{"formula": "orthorhombic SiSe2", "lab value": "SiSe2 (phase not stated): band gap 2.4 eV", "xc": "r²SCAN0", "theoretical band-gap energy [eV]": 3.6}
{"formula": "W2MoHf3N6", "sg": "R32", "xc": "PBEsol", "remark": "doubtful: the cell and its end members may not have kept one structure", "mixing energy relative to HfWN2 and HfMoN2 in the P-6m2 structure [meV per atom]": -5.433}
{"formula": "Mo3Nb2Hf", "sg": "Amm2", "xc": "PBEsol", "bulk modulus K [GPa]": 204}
{"formula": "Al5P3As2", "sg": "C2", "xc": "MACE-MPA-0 (machine-learned potential)", "polycrystalline shear modulus in the Voigt-Reuss-Hill approximation [GPa]": 41.95, "Hill Young's modulus EH [GPa]": 109.4, "ν_VRH": 0.304, "empirical Vickers hardness estimate [GPa]": 6.334, "longitudinal sound velocity vl (polycrystalline) [km/s]": 7.171, "shear sound speed (polycrystalline) [km/s]": 3.808}
{"formula": "Ga2S2Te", "sg": "R3m", "case": "keeping the Sb2S2Te lattice", "xc": "rev-vdW-DF2", "density of states within about 0.2 eV of the Fermi energy [states/eV per atom]": 0.413}
{"formula": "In6Te3SeS2", "sg": "P1", "xc": "rVV10", "formation energy per atom [eV per atom]": -0.4}
{"formula": "Al2GaAs3", "sg": "P3m1", "case": "(10-10) plane strained biaxially by +2%, remaining dimensions unchanged", "xc": "r2SCAN", "E_strain [meV per atom]": 9.970, "mean in-plane normal stress in the tension-positive convention [GPa]": 3.396}
{"formula": "HfFeNiSi2", "sg": "I-4m2", "xc": "HSE06", "bulk modulus K [GPa]": 202}
{"formula": "Mo2V", "sg": "C2/m", "xc": "PBEsol", "volume per atom [Å³/atom]": 14}
{"formula": "Pb4SeTe3", "sg": "P4/mmm", "xc": "r2SCAN", "volume per atom [Å³/atom]": 34}
{"formula": "SnInIr2", "sg": "P4/mmm", "xc": "PBEsol", "min. optical phonon freq. at Γ (imag. as negative) [cm-1]": 56.72, "ρph(300 K) in the ab plane [μΩ cm]": 13.95, "phonon resistivity ρph parallel to c at T = 300 K [μΩ cm]": 7.149, "dimensionless electron–phonon coupling λel-ph": 0.365, "electron mean free path at 300 K [nm]": 13.52}
{"formula": "Zn3Hg3Mg2S8", "sg": "P3m1", "xc": "r2SCAN", "orientationally averaged effective hole mass (harmonic average) [mₑ]": 0.478}